DFT results

Q: What does HSE06 give for ordered Mg0.25Zn0.75S0.5Se0.5 (#160) (uniaxial [0001] strain of +1%)?
A: The calculated bandgap is 2.59 eV.

Task: estimate the HSE06 result for Hf3Ni (#123).
Answer: elastic modulus C13 94.80 GPa, elastic modulus C33 148.7 GPa, elastic modulus C44 50.14 GPa, isotropic Poisson ratio (VRH) 0.318, isotropic aggregate V_P 3.793 km/s and transverse sound velocity v_t of the polycrystalline aggregate 1.960 km/s

Task: estimate the PBEsol result for magnesium sesquicarbide (#12).
Answer: calculated direct band gap 2.398 eV

Q: What does DSH give for AuInTe2 (#1) (+1.6% (001) biaxial strain, out-of-plane dimension fixed)?
A: The calculated direct band gap is 1.658 eV.